## HfTeS, 2D sheet
HSEsol results
conduction band minimum below the vacuum level: 4.8 eV